First-principles data

RPBE run on single magnesium atom on the (100) face of nickel finished: distance to the nearest Ni atom (at its lowest site) = 2.59 Å, height above the clean surface's outermost atom (at its lowest site) = 1.88 Å, Bader charge (at its lowest site) = 1.16 e, magnitude of its Hirshfeld spin moment (at its lowest site) = 0.04 μB